- Ca2CuSi3 (calcium copper silicide) in Fmmm, No. 69: DFT-r2SCAN elastic constant (C11) 205 GPa, elastic constant (C12) 21.4 GPa, elastic constant (C13) 45.5 GPa, elastic constant (C22) 110 GPa, elastic constant (C23) 20.8 GPa, elastic constant (C33) 206 GPa
- Fr2BiCuBr6 in Fm-3m: r2SCAN+rVV10 mean electron effective mass 0.30 electron masses
- Cs2Mn(SO4)2·6H2O in P21/c: r2SCAN+U shear modulus 8.8 GPa, Young's modulus 23.6 GPa, Poisson ratio 0.34, density 2.78 g/cm³, hydrostatic bulk modulus 24.8 GPa, universal anisotropy index 0.84 [lab value: density = 2.763 g/cm³ (Tutton salt, X-ray density)]
- Y-Pd-Sn compound Y2PdSn in P2_1/m, No. 11: DFT-r2SCAN theoretical band gap with spin-orbit coupling 0.00 eV
- BaPdAl2 in Cmcm: DFT-r2SCAN mean Bader charge (Ba) 1.18 e, mean Bader charge (Pd) -2.88 e, mean Bader charge (Al) 0.85 e
- Y-Pd-Pt-Sn compound Y3PdPt2Sn3 in P-62m, No. 189: DFT-r2SCAN bulk modulus 113 GPa
- KPuO3 in Pm-3m: r2SCAN+U volume 15.5 Å³ per atom
- Li2CuScO4 (lithium copper scandium oxide) in I-4m2, No. 119: DFT-HSE06 sizes of the largest moments within atomic spheres (Cu) 0.96 μB, sizes of the largest moments within atomic spheres (O) 0.10 μB